compound & space group & method & result \\
\hline
K2TiGeSe4 & I-42m & r2SCAN+rVV10 & formation energy -1.11 eV per atom \\
Pb$_2$Fe(CN)$_6$ & P-3, no. 147 & r2SCAN+rVV10 & volume per atom 15.4 Å^3/atom \\